Computed values

According to RPBE on r2SCAN+rVV10 geometries, one rhenium atom on free-standing graphene with a six-atom hole (one ring) whose 6 rim atoms are replaced by oxygen (remark: the same calculation in r2SCAN+rVV10 missed its lab check; a second code binds it more weakly) has an energy of the transition state for crossing the sheet, with the free atom as zero of 1.00 eV. According to ωB97M-V//r2SCAN+rVV10, SiPh(OMe)3 adsorbed on hydroxylated anatase TiO2(001), with 4.7 terminal OH per nm² (molecularly adsorbed at 0.39 per nm²) (remark: not checked against measurements; the real surface's reconstruction is left out) has an E_ads (negative for stable adsorption) of -1.65 eV. According to TASK on r2SCAN geometries, 4H-SiC (P63mc) with Ge on 2.78% of the C sites (1.3×10²¹ cm⁻³) (periodic array of neutral dopants, site beside 4 Si (quasi-cubic), at the undoped r2SCAN lattice, site symmetry 3m, no spin-orbit coupling) (remark: not checked against measurements; another form is close in energy, and other methods may prefer it) has a CBM shift upon doping, with host-core alignment of 0.017 eV, a retained spectral weight at the conduction band minimum (CBM) of 97 % and an atom-projected weight of Ge at the conduction band edge EC of 2.1 %. According to harmonic transition-state theory on rev-vdW-DF2, HCl(ads) → Cl(ads) + H(ads) on Rh(111) at 6.0 nm⁻² I precoverage (slab cell with a surface area of 1.01 nm²) (remark: this method missed its lab check on clean surfaces' barriers; any barrier to entering the layer is left out) has a log10 of the reactive sticking coefficient at 300 °C, neglecting site blocking by the layer of -0.2. At the r2SCAN with a full core hole level, an O atom (neighbours Ga at 1.86 Å (which has 4 O), Zn at 2.02 Å (4 O), In at 2.19 Å (5 O), In at 2.26 Å (6 O); 2.57 Å from the defect) at an O vacancy (charge 0; the missing O was bonded to 2 In, 1 Ga and 1 Zn; nearest metals In at 2.1 Å, Zn at 2.2 Å, In at 2.3 Å, Ga at 2.4 Å and Zn at 3.3 Å) in amorphous InGaZnO4 (1 eV broadening applied, energy calibrant: measured ZnO peak) (remark: not checked against measurements; a learned potential made the glass) shows an O K-edge absorption cross section at the 1st of 2 peaks of 1.05 Mb and a maximum cross-section σ_max of O K-edge absorption peak 2 of 2 of 0.69 Mb. At the HSE06 (partly with r2SCAN force constants) + T-matrix and Boltzmann transport level, Mg_i in diamond cubic Si (Fd-3m, No. 227) (defects of charge +2 at 1 × 10²⁰ cm⁻³, no scattering by free electrons or holes) (remark: the same calculation in r2SCAN missed its lab check on dopants that give free carriers) shows a lattice thermal conductivity κL at 300 K with the defect modeled as a massless force-constant perturbation of 131 W/(m·K). According to HSE06 on r2SCAN geometries, vacancy-mediated cobalt diffusion in NbN (P-6m2, No. 187) (substitutional on the N site, paired with V_N) (remark: not checked against measurements; a lower path may be missing; a hybrid on so coarse a k-mesh is unreliable in a metal; activation energies built on it missed their lab check) has an in-plane migration barrier, (001) plane of 3.91 eV. According to r2SCAN+rVV10, W(CO)6 on the 0.5 ML threefold-O (2×1) precovered Mo(110) surface (coverage 0.89 per nm², reacted: split into WC5O5 (on Mo and O) and CO (on Mo), 1 W-C bond opened) (remark: not checked against measurements; other products may be lower) has a ΔE_ads, reactive, from the gas phase (exothermic < 0) of -1.42 eV.